Simulation summary

1. Au_4 cluster adsorbed on the α-cristobalite SiO2(101) surface at a coverage of 4.9 single silanols/nm², not reacted with the substrate: HSE06+D3(BJ)//r2SCAN+rVV10 (remark: the same calculation in r2SCAN+rVV10 missed its lab check; may include a change of the surface itself) energy of the heaped or upright form less the flat-lying form -0.21 eV
2. copper [Fm-3m], substitutional Al-F pair (both on Cu sites), supercell with 108 lattice sites: PBEsol on rescaled r2SCAN geometries (remark: the same calculation in r2SCAN missed its lab check on indium's pairs in Cu and Ag) binding energy (most stable structure identified, positive for attraction and negative for repulsion) 0.445 eV
3. the gas-phase reaction PCl → P + Cl: a collision-limit estimate on CCSD(T)//PBE0-D3(BJ) (remark: not checked against measurements) log10 of the upper limit to the high-pressure-limit rate constant (s⁻¹) at 200 °C -19.1, log10 of the upper limit to the high-pressure-limit rate constant (s⁻¹) at 300 °C -13.2, log10 of the upper limit to the high-pressure-limit rate constant (s⁻¹) at 400 °C -9.0
4. HfOsSi [P-62m], r2SCAN-relaxed structure: LAK + Boltzmann transport with a constant mean free path (remark: not checked against measurements) orbital contribution to the transverse MR ratio (3-axis avg., B·λ = 100 T·nm) 1.5 %, orbital contribution to the transverse MR ratio (3-axis avg., B·λ = 1000 T·nm) 52 %, longitudinal orbital MR (three-axis average, field × mean free path = 100 T nm) 0.72 %, longitudinal orbital MR (three-axis average, field × mean free path = 1000 T nm) 13 %
5. clean (-111) facet of m-HfO2, etch step *HfF2 + *O + HF(g) → *HfF2-F + *O-H (HF splitting its H-F bond; once the site has reacted with 2 HF), lateral cell area of 1.31 nm²: r2SCAN+rVV10 zero-point energy contribution to the adsorption energy prior to reaction 0.06 eV
6. non-crystalline InGaZnO4 carrying 6.9 OH per nm² of surface, surface Zn atom (bonded to 3 O, and to O of the adsorbate; 1.0 Å below the adsorbate-free surface's top heavy atom) beside the adsorbed product of the step O-Mg(C5H5)* + H2O → O-Mg(OH)* + CpH (earlier: MgCp2 binds at O-H and loses Cp as CpH), coverage = 0.86/nm2: r2SCAN on r2SCAN+rVV10 geometries (remark: one small patch, and a learned potential made the glass; the surface is metastable, as it has a lower form; the product may have lower forms) Bader atomic charge q(Zn) in the electronic ground state 1.32 e, Zn Bader charge (core-hole state, incl. hole charge) 1.92 e
7. Al adatom on Al-terminated D513 Ni2Al3(10-11), unreconstructed, termination with the lowest surface energy: DFT (PBEsol) (remark: not checked against measurements) ΔEf^eff vs. stoichiometric bulk at 300 °C 0.22 eV
8. CH2CO* + O* → CHCO* + OH* on Rh(111): optB88-vdW//rev-vdW-DF2 (remark: not checked against measurements) energy of reaction with all species adsorbed separately 0.14 eV
9. mono-H-terminated Si(111), one H per top-layer Si, etch step (*Si)SiCl3 → *SiCl + SiCl2(g) (SiCl2 leaving), lateral cell area of 1.15 nm²: ωB97M-V//r2SCAN+rVV10 (remark: r2SCAN+rVV10 missed its lab check on barriers) E_act 1.90 eV, reverse reaction barrier with the products still adsorbed 0.40 eV, max_(i<j) (Ej − Ei) along the reaction path, including desorption 1.90 eV
10. gas-phase reaction Ti(MeCp)(OtBu)3 → Ti(MeCp)(OH)(OtBu)2 + Me2C=CH2: ωB97M-V//PBE0-D3(BJ) (remark: not checked against measurements) enthalpy change of the reaction at 298 K 77.1 kJ/mol, Gibbs energy change on reaction at 298 K and 1 bar 19 kJ/mol, Gibbs energy change on reaction at 500 K and 1 bar -23 kJ/mol, Gibbs energy change on reaction at 700 K and 1 bar -65 kJ/mol
11. wurtzite aluminium nitride [P63mc], H at the N position (HN), charge state 0, optimized geometry with off-center H, similar to an interstitial-vacancy complex: DFT (PBEsol) H self-force constant along the softest principal axis 3.5 eV/Å², on-site force constant of H along the intermediate principal axis 4.2 eV/Å², maximum principal value of the onsite force-constant tensor Φii of the hydrogen atom 16.0 eV/Å²
12. the gas-phase reaction TiBr4 → TiBr3 + Br: a collision-limit estimate on ωB97M(2)//PBE0-D3(BJ) (remark: not checked against measurements) log10 of the upper limit to the high-pressure-limit rate constant (s⁻¹) at 200 °C -18.0, log10 of the upper limit to the high-pressure-limit rate constant (s⁻¹) at 300 °C -11.8, log10 of the upper limit to the high-pressure-limit rate constant (s⁻¹) at 400 °C -7.5
13. hydroxylated α-Al2O3(0001) with a bridging OH density of 15.3 nm⁻², band of the bend of OH bonded to two Al (mixed with the rock of CH3 bonded to Si; the lower in wavenumber of 2 such; 2 modes per cell) at the reacting site after the step O-H* + SiMe2(NMe2)2 → O-SiMe2(NMe2)* + HNMe2, lateral cell size 1.4 nm²: DFT (PBEsol) (remark: such values missed their lab check in r2SCAN+rVV10; the product may have lower forms; less sure, as it couples to atoms that were held) intensity-weighted mean harmonic frequency 813 1/cm
14. COH* dissociation to CO* + H* over the hexagonal MoSi2(10-11) surface with Si termination: optB88-vdW//rev-vdW-DF2 (remark: the same calculation in rev-vdW-DF2 missed its lab check) activation barrier relative to the adsorbed reactant 0.78 eV
15. bimolecular gas-phase abstraction step H + HfI4 → HfI3 + HI: ωB97X-D3(BJ) first reactant's reacting Hf–I bond length 2.64 Å, MBO(Hf–I) for the reacting bond in the first reactant 1.26, Hirshfeld stockholder charge of the first reactant's hafnium atom 0.39 e
16. ligand detachment step on CoSi2(111) with Si termination (Co(CH3N(CH3)CH2CHN(CH3)CH3)Cl2* → CoCl2* + CH3N(CH3)CH2CHN(CH3)CH3*): harmonic transition-state theory on r2SCAN+rVV10//rev-vdW-DF2 (remark: the same calculation in rev-vdW-DF2 missed its lab check on barriers; the barrier may be far too high, as the path may not begin at the reactant's lowest pose; no saddle was found on the path) log10 kb (s⁻¹ per site, unit coverages) at 300 °C 1.2
17. Ir(111), with a quarter layer of O in fcc hollows (2×2), surface O atom (bonded to 3 Ir, and to W of the adsorbate; 0.1 Å above the adsorbate-free surface's top heavy atom) beside reacted W(CO)6 (split into C4O4W (on Ir and O) and 2 × CO (on Ir)), coverage 0.98 per nm²: RPBE ΔSCF on r2SCAN+rVV10 geometries (remark: its lab check passed, but had no case like this; other products may be lower) O 1s binding energy (referenced to the Fermi level, calibrated to one measured line) 530.31 eV
18. tetragonal lead titanium oxide [P4mm], As at the Ti position (AsTi), best-case growth conditions for incorporation, μ_As = -0.43 eV and μ_Ti = -6.09 eV with the elemental standard states as zero: r2SCAN with HSE06 band edges (remark: not checked against measurements) energy of formation for net charge +1 with the electron chemical potential at the VBM -0.43 eV, energy of formation for net charge 0 with the electron chemical potential at the VBM 1.76 eV, energy of formation for net charge -1 with the electron chemical potential at the VBM 3.34 eV, E_form (EF at midgap) 1.10 eV
19. SiO2 (nitrided) on SiC (4H polytype, (11-20) plane), C atom (bonded to 3 Si at 1.79 to 1.80 Å; 0.0 Å from the defect's centre; 0.7 Å into the 4H-SiC from the interface) at a C dangling bond (backed by three Si) (charge -1; 0.7 Å into the 4H-SiC from the interface) in a stack: PBEsol ΔSCF on HSE06 geometries (remark: atoms' shifts narrowly missed their lab check; one small model of the interface) C 1s CLS vs. the same atom with the defect absent -2.29 eV, C 1s chemical shift due to initial-state effects, relative to the same atom in the defect-free system -1.86 eV, C 1s ΔBE, final-state part (with defect minus without, same atom) -0.43 eV
20. gaseous Zn(SiMe3), name: (trimethylsilyl)zinc: ωB97M-V//ωB97X-D3(BJ) Zn 4s component of the MO emptied upon vertical ionization 33 %, Si 3p component of the MO emptied upon vertical ionization 29 %, Si 3s component of the MO emptied upon vertical ionization 10 %, H 1s component of the MO emptied upon vertical ionization 5 %, residual weight of the vertically ionized orbital after projecting out the occupied free-atom shells 19 %, rms radius of the hole orbital for vertical ionization 2.2 Å
21. a free-standing (110) film of 6 cation layers cut from tetragonal (P42/nmc) Hf0.5Zr0.5O2, indexed on a 3.6 × 3.6 × 5.2 Å cell, Hf and Zr in alternate planes, with 3 H2O taken up on each face per 26 Å² cell: one-shot HSE06 on r2SCAN+rVV10 orbitals and geometries (remark: the same calculation in r2SCAN+rVV10 missed its lab check) surface energy σ (mean of both faces, relative to the crystal and free H2O at 0 K) -0.38 J m⁻², energy of adsorption on the initially bare film, per H2O (negative when energetically favoured) -1.195 eV
22. vacancy-compensated Lu-doped HfO2 (monoclinic, P21/c) with 18.8% Lu on cation sites and 4.69% vacancies on O sites, relaxed lattice parameters and positions (zero stress), one Hf26Lu6O61 SQS, no configurational averaging: r2SCAN+rVV10 mass density 9.892 g/cc, effective IR-active phonon frequency 338 1/cm
23. ligand-exchange equilibrium [Ge(HO2)(OH)3(H2O)] + H2O2 ⇌ [Ge(HO2)2(OH)2(H2O)] + H2O in water, ligand, in any protonation state: peroxide: ωB97M-V/C-PCM//B3LYP-D4 with no outer waters (remark: not checked against measurements, and ωB97M-V/SMD's mean absolute error on binding constants is 8.1 log units) logarithmic equilibrium constant log K at 25 °C -2.8
24. β-Si3N4(0001) with 6.0 NH2 and 6.0 NH per nm², after replacing 0.7 NH2 per nm² by Cl, 1.50 nm² cell: r2SCAN+rVV10 mean net atomic charge (Bader) before modification, surface Si that gains 1 added Cl neighbors 3.22 e, mean Bader charge of surface Si bonded to 1 added Cl, after modification 3.17 e, initial mean bond distance to back-bonded N neighbours, intact bonds, for surface Si that takes up 1 added Cl 1.723 Å, mean Si–N back-bond length after modification, intact back bonds of surface Si bonded to 1 added Cl 1.708 Å